Q: What does SevenNet-0 (machine-learned potential) give for Zr$_{3}$Ni$_{2}$Cu (space group P4/mmm, no. 123)?
A: The VRH shear modulus G is 12.10 GPa, the Young's modulus (Voigt–Reuss–Hill average) is 35.06 GPa, the single-crystal elastic constant C11 is 117.8 GPa, the single-crystal elastic constant C12 is 108.4 GPa, the single-crystal elastic constant C13 is 117.9 GPa and the single-crystal elastic constant C33 is 145.9 GPa.

Q: What does EAM (force field) give for CoPdNi6 (space group P-6m2)?
A: The VRH shear modulus G is 64.23 GPa, the Young's modulus (Voigt–Reuss–Hill average) is 170.2 GPa, the single-crystal elastic constant C11 is 276.7 GPa, the single-crystal elastic constant C12 is 140.9 GPa, the single-crystal elastic constant C13 is 91.48 GPa and the single-crystal elastic constant C33 is 265.0 GPa.

Task: estimate the PET-MAD-S 1.6 (machine-learned potential) result for Ca$_{2}$Au$_{2}$Cu$_{3}$ (space group C2/m, no. 12).
Answer: VRH shear modulus G 27.75 GPa, Young's modulus (Voigt–Reuss–Hill average) 73.72 GPa, Hill-averaged Poisson ratio 0.328, longitudinal sound velocity v$_{l}$ (polycrystalline) 3.600 km/s, S-wave velocity of the polycrystalline material 1.820 km/s and Debye temperature Θ$_{D}$ from the average sound velocity 228.4 K

Q: What does PET-OMat-S (machine-learned potential) give for Pt$_{3}$PdNi$_{4}$ (space group P4mm, no. 99)?
A: The VRH shear modulus G is 78.55 GPa, the Young's modulus (Voigt–Reuss–Hill average) is 209.0 GPa, the single-crystal elastic constant C11 is 328.1 GPa, the single-crystal elastic constant C12 is 138.3 GPa, the single-crystal elastic constant C13 is 171.3 GPa and the single-crystal elastic constant C33 is 239.6 GPa.

Task: estimate the MACE-MPA-0 (machine-learned potential) result for In$_{6}$Ga$_{2}$N (space group Fm-3m, no. 225) (on the lattice of Sc6Ga2N).
Answer: VRH shear modulus G 5.11 GPa, Young's modulus (Voigt–Reuss–Hill average) 15.11 GPa, single-crystal elastic constant C11 115.7 GPa, single-crystal elastic constant C12 115.3 GPa, single-crystal elastic constant C44 16.09 GPa and Hill-averaged Poisson ratio 0.478

Task: estimate the MACE-MPA-0 (machine-learned potential) result for BaAl$_{2}$ZrO$_{6}$ (space group P2$_{1}$/c, no. 14).
Answer: VRH shear modulus G 62.00 GPa, Young's modulus (Voigt–Reuss–Hill average) 157.5 GPa, Hill-averaged Poisson ratio 0.270, longitudinal sound velocity v$_{l}$ (polycrystalline) 6.681 km/s, S-wave velocity of the polycrystalline material 3.750 km/s and Debye temperature Θ$_{D}$ from the average sound velocity 512.4 K

Task: estimate the PET-OMAD-S (machine-learned potential) result for HfPt$_{2}$ (space group I4/mmm, no. 139).
Answer: VRH shear modulus G 57.85 GPa, Young's modulus (Voigt–Reuss–Hill average) 158.5 GPa, single-crystal elastic constant C11 239.0 GPa, single-crystal elastic constant C12 204.6 GPa, single-crystal elastic constant C13 158.6 GPa and single-crystal elastic constant C33 304.9 GPa

Q: What does MACE-MPA-0 (machine-learned potential) give for In$_{3}$AuAl$_{3}$Ge$_{2}$ (space group P-62m, no. 189)?
A: The VRH shear modulus G is 10.74 GPa, the Young's modulus (Voigt–Reuss–Hill average) is 30.33 GPa, the single-crystal elastic constant C11 is 74.47 GPa, the single-crystal elastic constant C12 is 56.36 GPa, the single-crystal elastic constant C13 is 47.12 GPa and the single-crystal elastic constant C33 is 68.81 GPa.

Q: What does MACE-MPA-0+D3(BJ) (machine-learned potential) give for NaIrS$_{2}$ (space group P-3m1, no. 164)?
A: The VRH shear modulus G is 31.41 GPa, the Young's modulus (Voigt–Reuss–Hill average) is 80.40 GPa, the single-crystal elastic constant C11 is 149.9 GPa, the single-crystal elastic constant C12 is 53.85 GPa, the single-crystal elastic constant C13 is 21.12 GPa and the single-crystal elastic constant C33 is 86.86 GPa.

Q: What does PET-OMAD-S (machine-learned potential) give for NaCu$_{2}$LaAs$_{2}$ (space group P-3m1, no. 164)?
A: The VRH shear modulus G is 34.00 GPa, the Young's modulus (Voigt–Reuss–Hill average) is 82.61 GPa, the single-crystal elastic constant C11 is 143.7 GPa, the single-crystal elastic constant C12 is 37.73 GPa, the single-crystal elastic constant C13 is 23.06 GPa and the single-crystal elastic constant C33 is 46.98 GPa.

Task: estimate the PET-MAD-S 1.6 (machine-learned potential) result for TaMoW$_{4}$ (space group C2/m, no. 12).
Answer: VRH shear modulus G 107.1 GPa, Young's modulus (Voigt–Reuss–Hill average) 274.6 GPa, Hill-averaged Poisson ratio 0.283, longitudinal sound velocity v$_{l}$ (polycrystalline) 4.518 km/s, S-wave velocity of the polycrystalline material 2.487 km/s and Debye temperature Θ$_{D}$ from the average sound velocity 326.2 K

Q: What does MACE-MPA-0 (machine-learned potential) give for Sc$_{3}$AlO (space group Pm-3m, no. 221)?
A: The VRH shear modulus G is 63.36 GPa, the Young's modulus (Voigt–Reuss–Hill average) is 154.1 GPa, the single-crystal elastic constant C11 is 157.4 GPa, the single-crystal elastic constant C12 is 57.08 GPa, the single-crystal elastic constant C44 is 74.07 GPa and the Hill-averaged Poisson ratio is 0.216.

Task: estimate the MACE-MPA-0 (machine-learned potential) result for NiCoSi (space group P4/nmm) (on the lattice of RuCoSi).
Answer: VRH shear modulus G 44.75 GPa, Young's modulus (Voigt–Reuss–Hill average) 122.2 GPa, single-crystal elastic constant C11 174.6 GPa, single-crystal elastic constant C12 127.3 GPa, single-crystal elastic constant C13 123.2 GPa and single-crystal elastic constant C33 290.6 GPa

Task: estimate the PET-OMat-S (machine-learned potential) result for FeCoPtAu$_{5}$ (space group Pmm2, no. 25).
Answer: VRH shear modulus G 28.21 GPa, Young's modulus (Voigt–Reuss–Hill average) 79.57 GPa, Hill-averaged Poisson ratio 0.410, longitudinal sound velocity v$_{l}$ (polycrystalline) 3.346 km/s, S-wave velocity of the polycrystalline material 1.304 km/s and Debye temperature Θ$_{D}$ from the average sound velocity 173.9 K

Q: What does CHGNet 0.3.0 (machine-learned potential) give for LaNi$_{2}$TaO$_{6}$ (space group R3, no. 146)?
A: The VRH shear modulus G is 41.15 GPa, the Young's modulus (Voigt–Reuss–Hill average) is 110.8 GPa, the single-crystal elastic constant C11 is 192.4 GPa, the single-crystal elastic constant C12 is 108.1 GPa, the single-crystal elastic constant C13 is 85.72 GPa and the single-crystal elastic constant C33 is 152.9 GPa.

Q: What does MACE-MPA-0 (machine-learned potential) give for HfZrTaO$_{6}$ (space group I4mm, no. 107)?
A: The VRH shear modulus G is 87.86 GPa, the Young's modulus (Voigt–Reuss–Hill average) is 237.3 GPa, the single-crystal elastic constant C11 is 384.2 GPa, the single-crystal elastic constant C12 is 295.3 GPa, the single-crystal elastic constant C13 is 118.6 GPa and the single-crystal elastic constant C33 is 550.9 GPa.

Task: estimate the MACE-MPA-0 (machine-learned potential) result for GdPdAl (space group P-62m).
Answer: VRH shear modulus G 33.33 GPa, Young's modulus (Voigt–Reuss–Hill average) 87.82 GPa, single-crystal elastic constant C11 114.0 GPa, single-crystal elastic constant C12 47.60 GPa, single-crystal elastic constant C13 73.04 GPa and single-crystal elastic constant C33 112.4 GPa

Task: estimate the PET-OMat-S (machine-learned potential) result for Mn3Co5Pd2 (space group P3m1).
Answer: VRH shear modulus G 89.25 GPa, Young's modulus (Voigt–Reuss–Hill average) 227.1 GPa, single-crystal elastic constant C11 309.4 GPa, single-crystal elastic constant C12 121.7 GPa, single-crystal elastic constant C13 85.92 GPa and single-crystal elastic constant C33 292.0 GPa

Q: What does SevenNet-0 (machine-learned potential) give for Pb$_{2}$MgSi$_{2}$O$_{7}$ (space group P-42$_{1}$m, no. 113) (on the lattice of Ca2MgSi2O7)?
A: The VRH shear modulus G is 37.16 GPa, the Young's modulus (Voigt–Reuss–Hill average) is 99.22 GPa, the single-crystal elastic constant C11 is 146.6 GPa, the single-crystal elastic constant C12 is 75.36 GPa, the single-crystal elastic constant C13 is 75.67 GPa and the single-crystal elastic constant C33 is 155.4 GPa.

Q: What does PET-OMAD-S (machine-learned potential) give for CaAl$_{2}$P$_{2}$ (space group R-3m, no. 166)?
A: The VRH shear modulus G is 44.72 GPa, the Young's modulus (Voigt–Reuss–Hill average) is 110.0 GPa, the single-crystal elastic constant C11 is 142.9 GPa, the single-crystal elastic constant C12 is 32.42 GPa, the single-crystal elastic constant C13 is 35.62 GPa and the single-crystal elastic constant C33 is 119.2 GPa.

Q: What does PET-OMAD-S (machine-learned potential) give for Zr$_{2}$Pd$_{2}$InP (space group I-42d, no. 122)?
A: The VRH shear modulus G is 47.34 GPa, the Young's modulus (Voigt–Reuss–Hill average) is 126.8 GPa, the single-crystal elastic constant C11 is 183.6 GPa, the single-crystal elastic constant C12 is 102.5 GPa, the single-crystal elastic constant C13 is 108.3 GPa and the single-crystal elastic constant C33 is 181.3 GPa.

Q: What does PET-MAD-S 1.6 (machine-learned potential) give for Sr$_{4}$N$_{2}$FI (space group R-3m, no. 166)?
A: The VRH shear modulus G is 28.24 GPa, the Young's modulus (Voigt–Reuss–Hill average) is 70.86 GPa, the single-crystal elastic constant C11 is 104.5 GPa, the single-crystal elastic constant C12 is 30.80 GPa, the single-crystal elastic constant C13 is 24.54 GPa and the single-crystal elastic constant C33 is 72.56 GPa.

Task: estimate the PET-OMat-S (machine-learned potential) result for La$_{5}$TlSe$_{4}$ (space group I4/m, no. 87).
Answer: VRH shear modulus G 27.25 GPa, Young's modulus (Voigt–Reuss–Hill average) 70.64 GPa, single-crystal elastic constant C11 123.8 GPa, single-crystal elastic constant C12 34.19 GPa, single-crystal elastic constant C13 16.59 GPa and single-crystal elastic constant C33 137.6 GPa

Task: estimate the MACE-MPA-0 (machine-learned potential) result for Ti$_{4}$CuNi (space group P4/mmm, no. 123).
Answer: VRH shear modulus G 53.36 GPa, Young's modulus (Voigt–Reuss–Hill average) 142.8 GPa, single-crystal elastic constant C11 208.7 GPa, single-crystal elastic constant C12 95.73 GPa, single-crystal elastic constant C13 132.1 GPa and single-crystal elastic constant C33 187.9 GPa

Q: What does MACE-MPA-0+D3(BJ) (machine-learned potential) give for COS (space group R3m, no. 160)?
A: The VRH shear modulus G is 2.93 GPa, the Young's modulus (Voigt–Reuss–Hill average) is 7.83 GPa, the single-crystal elastic constant C11 is 11.21 GPa, the single-crystal elastic constant C12 is 6.55 GPa, the single-crystal elastic constant C13 is 2.28 GPa and the single-crystal elastic constant C33 is 29.85 GPa.

Task: estimate the AM05 result for ordered InP$_{0.25}$Sb$_{0.75}$ (space group I-42m, no. 121).
Answer: VRH shear modulus G 23.32 GPa, Young's modulus (Voigt–Reuss–Hill average) 59.79 GPa, single-crystal elastic constant C11 66.97 GPa, single-crystal elastic constant C12 34.61 GPa, single-crystal elastic constant C13 35.17 GPa and single-crystal elastic constant C33 67.05 GPa

Q: What does DFT-PBEsol give for Cu$_{2}$SnS$_{2}$Se (space group Cmc2$_{1}$, no. 36)?
A: The VRH shear modulus G is 25.45 GPa, the Young's modulus (Voigt–Reuss–Hill average) is 68.42 GPa, the Hill-averaged Poisson ratio is 0.344, the longitudinal sound velocity v$_{l}$ (polycrystalline) is 4.533 km/s, the S-wave velocity of the polycrystalline material is 2.210 km/s and the Debye temperature Θ$_{D}$ from the average sound velocity is 269.4 K.

Q: What does MACE-MPA-0+D3(BJ) (machine-learned potential) give for SnGa$_{4}$O$_{7}$ (space group Pc, no. 7)?
A: The VRH shear modulus G is 26.83 GPa, the Young's modulus (Voigt–Reuss–Hill average) is 67.49 GPa, the Hill-averaged Poisson ratio is 0.258, the longitudinal sound velocity v$_{l}$ (polycrystalline) is 4.085 km/s, the S-wave velocity of the polycrystalline material is 2.334 km/s and the Debye temperature Θ$_{D}$ from the average sound velocity is 318.0 K.

Q: What does MACE-MPA-0 (machine-learned potential) give for Nb$_{2}$Mo$_{2}$Cr$_{6}$CoNi (space group P2/m, no. 10)?
A: The VRH shear modulus G is 78.51 GPa, the Young's modulus (Voigt–Reuss–Hill average) is 207.8 GPa, the Hill-averaged Poisson ratio is 0.323, the longitudinal sound velocity v$_{l}$ (polycrystalline) is 5.970 km/s, the S-wave velocity of the polycrystalline material is 3.052 km/s and the Debye temperature Θ$_{D}$ from the average sound velocity is 430.2 K.

Q: What does DFT-HSE06 give for ScAgLiAl (space group F-43m, no. 216)?
A: The VRH shear modulus G is 54.36 GPa, the Young's modulus (Voigt–Reuss–Hill average) is 132.6 GPa, the single-crystal elastic constant C11 is 118.4 GPa, the single-crystal elastic constant C12 is 59.16 GPa, the single-crystal elastic constant C44 is 81.56 GPa and the Hill-averaged Poisson ratio is 0.220.

Task: estimate the PET-MAD-S 1.6 (machine-learned potential) result for VHfCN (space group R3m, no. 160).
Answer: VRH shear modulus G 161.6 GPa, Young's modulus (Voigt–Reuss–Hill average) 399.8 GPa, single-crystal elastic constant C11 465.1 GPa, single-crystal elastic constant C12 159.8 GPa, single-crystal elastic constant C13 149.9 GPa and single-crystal elastic constant C33 436.1 GPa

Task: estimate the MACE-MPA-0 (machine-learned potential) result for Zn2MnPN4 (space group Amm2).
Answer: VRH shear modulus G 68.77 GPa, Young's modulus (Voigt–Reuss–Hill average) 181.5 GPa, Hill-averaged Poisson ratio 0.320, longitudinal sound velocity v$_{l}$ (polycrystalline) 7.142 km/s, S-wave velocity of the polycrystalline material 3.676 km/s and Debye temperature Θ$_{D}$ from the average sound velocity 549.1 K